At the HSE level, Al3BN4 (R3m) shows a computed Eg of 4.23 eV.